Computed values

ScWO₄ (#12) was studied in r2SCANh, where its mean atomic volume equals 13.3 Å³/atom.
Within r2SCAN+U, Li2Mn3O6 (C2/m) is found to have a ΔHf of -2.06 eV atom⁻¹.
CsMnBr₄ (#148) (transition: Curie) was studied in r2SCAN linear response, Monte Carlo, where its Curie point from linear-response theory equals 256 K.
Within r²SCAN, UTaN₂ (#194) is found to have a density of 15.00 g/cm^3, an energy above the lowest-energy combination of other phases of 65 meV per atom, an atomisation energy per atom of 7.17 eV atom⁻¹ and a DOS at EF of 0.27 per eV per atom.
Within r²SCAN, BaCu₂Fe₂S₅ (#74) is found to have a largest local moment of 2.94 Bohr magnetons, a saturation magnetisation μ_0M_s of 0.00 T, a magnitude of the spin polarization at the Fermi level of 0.0 % and an energy of the lowest non-ferromagnetic order relative to the ferromagnetic state of -343 meV per magnetic atom.
Within r²SCAN, KRh₂P₂ (#139) is found to have a density of 5.11 g/cm^3, an energy above the lowest-energy combination of other phases of -99 meV per atom and a DOS at EF of 0.27 per eV per atom.
Within GGA-PBE, Cs₂NaAl₃F₁₂ (#166) is found to have a density of 3.61 g/cm^3, an energy above the lowest-energy combination of other phases of -23 meV per atom and an atomisation energy per atom of 4.84 eV atom⁻¹.
Within r²SCAN, Eu₂MgF₆ (#139) is found to have a mean atomic volume of 13.2 Å³/atom.
YFe₄B₄ (#86) (double counting: fixed, kelvin: 600) was studied in PBEsol+DMFT at 600 K with a fixed double counting, where its magnetic-ion contribution to the states at the poorer edge of the DMFT gap (0 if there is no gap or a wide band sets it) equals 0.0 %.
NaOsF₆ (#225) was studied in r²SCAN, where its largest local moment equals 1.41 Bohr magnetons, its saturation magnetisation μ_0M_s equals 0.00 T and its energy of the lowest non-ferromagnetic order relative to the ferromagnetic state equals -2 meV per magnetic atom.
Within r2SCAN+rVV10, Cs2AgSbCl6 double perovskite (Fm-3m) is found to have a density of 3.93 g/cm^3, an energy above the lowest-energy combination of other phases of -13 meV per atom and an atomisation energy per atom of 3.13 eV atom⁻¹.
Within HSE, Ca₃Bi₂ (#167) is found to have a computed min. direct gap of 1.24 eV.
NiRe₂O₈ (#12) was studied in r2SCAN+rVV10, where its mean atomic volume equals 14.2 Å³/atom.
Ba₂CuAlS₄ (#70) was studied in GGA-PBE, where its mean atomic volume equals 24.9 Å³/atom.
Within HSEsol, Te₂Cl (#62) is found to have a computed min. direct gap of 1.03 eV, a density of 5.21 g/cm^3 and an energy above the lowest-energy combination of other phases of 19 meV per atom. In the lab, it shows a density of 5.08 g/cm³ (single crystal, X-ray).
Na₄Pb₅Mn₂Te₉ (#139) was studied in r²SCAN, where its total magnetic moment per atom equals 0.00 μ_B/atom.